First-principles data

YSbS3 in Pnma
functional: r2SCAN with the gap of HSE06, with independent particles
highest principal refractive index n_max (1310 nm): 3.15

ScSbS3 in Pna2_1, gap: HSE06, wavelength: 1310, height: 262
functional: r2SCAN with the gap of HSE06, with independent particles
highest principal refractive index n_max (1310 nm): 3.10

YSb3Se6 in Pm
functional: r2SCAN with the gap of HSE06, with independent particles
highest principal refractive index n_max (1310 nm): 3.87

LiCu5Al6Si11P20Se4 in P1
functional: r2SCAN with the gap of HSE06, with independent particles
highest principal refractive index n_max (1310 nm): 3.07

LiCu3Re6Te3Se6S2 in R-3c
functional: r2SCAN with the gap of HSE06, with independent particles
highest principal refractive index n_max (1310 nm): 3.31

chalcopyrite Ga0.5Al0.5As
functional: r2SCAN with the gap of HSE06, with independent particles
highest principal refractive index n_max (1310 nm): 3.11